At the r2SCAN+rVV10 level, tetragonal AsKLi2Se4 (space group I-42m) shows a closest As–Se contact distance of 2.32 Å, a closest Li–Se contact distance of 2.62 Å and a closest K–Se contact distance of 3.26 Å.

At the HSE06 level, monoclinic C16H16NOP (space group P21) shows a computed min. direct gap of 3.96 eV and a computed E_g^SOC of 3.96 eV.

At the r2SCAN+rVV10 level, triclinic C18H15BrNO3P (space group P-1) shows an energy above the convex hull of 218 meV per atom, a cohesive energy per atom of 5.13 eV per atom and a mass density of 1.59 g cm⁻³.

At the r2SCAN level, NiPt (space group P2/m) shows a Bader volume averaged over Ni sites of 10.5 Å^3 and a Bader volume averaged over Pt sites of 16.2 Å^3.